crystal & space group & case & method & remark & result & lab value \\
\hline
BaPt$_5$ & P6/mmm & - & optPBE-vdW & - & average volume per atom 20.0 Å3/atom & - \\
AgAuS$_2$ & C2/m & uniaxial [100] strain of +2%, laterally clamped & rVV10 & - & frequency of the lowest Γ-point optical mode (negative values denote imaginary frequencies) 47.99 1/cm & - \\
MgZnO2 & Pmmn & - & HSE06 & - & calculated band gap 4.19 eV & Mg0.5Zn0.5O (alloy): band gap 4.5 eV (film) \\
PbFe2S4 & I4/m & - & TASK & - & total magnetic moment per atom 0.00 μB/atom & - \\
K2CdSnS4 & I-4 & at 1 GPa & PBEsol & - & frequency of the lowest Γ-point optical mode (negative values denote imaginary frequencies) 55.77 1/cm; average high-frequency dielectric constant 4.835; zero-frequency electronic refractive index (directional average) 2.199; birefringence Δn (n$_e$ − n$_o$) -0.115 & - \\
NbAgRu & P63/mmc & - & r2SCAN & - & density 10.32 g/cm^3; mean nearest-neighbor separation 2.655 Å; unit-cell edge length a 4.526 Å; lattice parameter c 5.476 Å; mean distance between the ruthenium site and the 11 closest atoms 2.819 Å & - \\
LaCu2B2C & I4/mmm & on the lattice of LaIr2B2C & MS-PBEl & - & density of electronic states g(E) within roughly 0.2 eV on either side of the Fermi level 0.447 states/eV per atom & - \\
Sc$_2$Ge & P6$_3$/mmc & - & r²SCAN-L & - & average volume per atom 19.5 Å3/atom & - \\
Sn4Ge7Si & P3m1 & - & HSE06 & - & average volume per atom 26.5 Å3/atom & - \\
Al$_3$GaN$_2$As$_2$ & Cmm2 & - & PET-OMat-S (machine-learned potential) & - & formation enthalpy -0.49 eV atom⁻¹ & - \\
MnFe$_2$Hf$_3$Sb$_6$ & P$\bar{3}$1m & - & LAK & doubtful: it includes the strain energy of another functional's geometry & formation enthalpy 0.08 eV atom⁻¹ & - \\
Na$_2$CaSnSTe$_3$ & Cm & biaxially strained by +3% in the (100) plane & PBEsol & - & frequency of the lowest Γ-point optical mode (negative values denote imaginary frequencies) 25.17 1/cm & - \\